orthorhombic ZrPdGe [Pnma], r2SCAN structure, axes b < a < c / r2SCAN meta-GGA (remark: its Fermi surface is small, so slight doping could change this greatly) / product ρλ of resistivity and mean free path (constant mean free path, along a) 224 ×10⁻¹⁶ Ω m² / product ρλ of resistivity and mean free path (constant mean free path, along b) 129 ×10⁻¹⁶ Ω m² / product ρλ of resistivity and mean free path (constant mean free path, along c) 227 ×10⁻¹⁶ Ω m² / product ρλ of resistivity and mean free path (constant mean free path, from the conductivity's mean over directions) 180 ×10⁻¹⁶ Ω m²
cubic AlAs (aluminum arsenide) [F$\bar{4}$3m], 90° Shockley partial, Burgers vector 1/6⟨112⟩, line along ⟨110⟩, glide plane (111), core structure: glide set, with the single-period reconstruction, dipole array with cores 20 Å apart / r2SCAN meta-GGA (remark: not checked against measurements; the cell has little or no gap, so it may not be converged) / core energy (core radius b, mean of the Al and As cores) 0.314 eV/Å / line energy (core, elastic and stacking fault parts, mean of the Al and As cores) 0.659 eV/Å
amorphous InGaZnO$_4$ cooled from the melt at 270 K/ps, O atom (bonded to 2 In and 2 Zn; 3.88 Å from the defect) at an O vacancy holding one H (charge +1; as H on metal; the missing O was bonded to 2 In and 2 Ga; nearest metals Ga at 1.9 Å, In at 2.2 Å, Ga at 2.6 Å, In at 2.8 Å and In at 3.5 Å) / HSE06 on r2SCAN geometries (remark: such values missed their lab check; a learned potential made the glass) / quadrupole coupling C_Q of ¹⁷O -2.46 MHz
S substituting for Mo in an isolated 2H-MoS$_2$ monolayer biaxially stretched by 2% / r2SCAN+rVV10+SOC (remark: such values missed their lab check) / transition level above valence band (+1/0) -0.21 eV / transition level below conduction band (+1/0) 1.50 eV / transition level relative to the vacuum level (+1/0) -6.22 eV / transition level above valence band (0/-1) 1.18 eV / transition level below conduction band (0/-1) 0.11 eV / transition level relative to the vacuum level (0/-1) -4.83 eV